Formula, Space group, Case, Functional, Remark, Result
BeAg₂GeS₄, "I4̄, tetragonal", -, SOGGA, -, hole effective mass (harmonic mean over directions) 0.501 mₑ; median photon energy of the optical transitions 5.127 eV
RuAsSe, "P2₁, monoclinic", -, DFT-PBEsol, -, hole effective mass (harmonic mean over directions) 0.782 mₑ; VRH shear modulus G 97.38 GPa; aggregate Young's modulus Y (VRH) 241.4 GPa; Voigt-Reuss-Hill Poisson ratio ν_VRH 0.239; longitudinal sound speed in the polycrystalline material 5.914 km/s
FePtSb₆, "C2/m, monoclinic", -, DFT-r2SCAN, doubtful: the gap is so narrow that the bands may be inverted, hole effective mass (harmonic mean over directions) 0.059 mₑ
InGa₂TeSe₂, -, "sheet, uniaxial strain of +3% in the sheet plane, transverse to the shortest primitive vector, no Poisson relaxation", DFT (LDA), -, "hole effective mass (harmonic mean over directions) 0.221 mₑ; E_strain 5.655 meV per atom; σ2D (uniaxial, tensile positive) 1.800 N/m"
LaYO₃, "Imma, orthorhombic", +2% isotropic strain within the (100) plane, mBJ, -, hole effective mass (harmonic mean over directions) 1.465 mₑ
B₆As₅Sb, "Cm, monoclinic", -, DFT-r2SCAN, -, hole effective mass (harmonic mean over directions) 0.228 mₑ
C6H4BCl3N2Se, C2/m, at 6 GPa, rVV10, -, hole effective mass (harmonic mean over directions) 1.302 mₑ
TeSe₃O, "P1, triclinic", under uniaxial strain of +4.5% in the [010] direction, mTASK, -, hole effective mass (harmonic mean over directions) 0.847 mₑ
K₂CdGeSe₄, "I4̄, tetragonal", -, DFT-PBEsol, -, hole effective mass (harmonic mean over directions) 0.607 mₑ; median photon energy of the optical transitions 4.850 eV
Sr₃As₂, "R3̄c, rhombohedral", -, DFT-r2SCAN, doubtful, hole effective mass (harmonic mean over directions) 1.384 mₑ
La2YIn3S6, C2/m, +2.25% biaxial strain in the (010) plane, DFT-PBEsol, -, hole effective mass (harmonic mean over directions) 0.344 mₑ; E_strain 6.794 meV per atom; average in-plane stress (tensile positive) 1.838 GPa
GeH₃F, "P2₁/c, monoclinic", -, r2SCAN+D3(BJ), doubtful, hole effective mass (harmonic mean over directions) 2.334 mₑ
Ca₂C₃, "Pnnm, orthorhombic", -, DFT-PBEsol, -, hole effective mass (harmonic mean over directions) 1.381 mₑ
C₆H₅N₃OTe, "P2₁, monoclinic", P = 6 GPa, rVV10, -, hole effective mass (harmonic mean over directions) 1.996 mₑ
MgCd₄Zn₃S₈, "P3m1, trigonal", under uniaxial strain of -0.8% in the [0001] direction, GAM, -, hole effective mass (harmonic mean over directions) 0.624 mₑ
CFN, "Pmmn, orthorhombic", P = 1.5 GPa, TASK, -, hole effective mass (harmonic mean over directions) 2.058 mₑ
KAg₃CdC₆N₆, "P312, trigonal", "+1.5% biaxial strain parallel to (0001), zero out-of-plane strain", DFT-PBEsol, -, hole effective mass (harmonic mean over directions) 0.873 mₑ; E_strain 0.634 meV per atom; average in-plane stress (tensile positive) 0.510 GPa
AgZnGaS₃, "Cm, monoclinic", +2% isotropic strain within the (001) plane, DFT (LDA), doubtful, hole effective mass (harmonic mean over directions) 1.226 mₑ
ScOBr, "Pmmn, orthorhombic", -, rev-vdW-DF2, -, hole effective mass (harmonic mean over directions) 1.581 mₑ
MgAg₂ZrSe₄, "I4̄, tetragonal", +3.6% isotropic strain within the (001) plane, AM05, -, hole effective mass (harmonic mean over directions) 1.071 mₑ
Cs₂TiWN₄, "I4̄, tetragonal", -, MS-PBEl, doubtful, hole effective mass (harmonic mean over directions) 0.473 mₑ
CsRbPdSi₂, "P3m1, trigonal", -, DFT (LDA), -, hole effective mass (harmonic mean over directions) 0.630 mₑ; VRH shear modulus G 8.39 GPa; aggregate Young's modulus Y (VRH) 22.36 GPa; single-crystal elastic constant C11 20.96 GPa; single-crystal elastic constant C12 12.85 GPa
CaV₂O₆, "C2/m, monoclinic", under uniaxial strain of -1.5% in the [010] direction, DFT-r2SCAN, doubtful, hole effective mass (harmonic mean over directions) 3.741 mₑ
Y₃Lu₃Ta₂O₁₄, "C2, monoclinic", -, DFT-r2SCAN, -, hole effective mass (harmonic mean over directions) 1.770 mₑ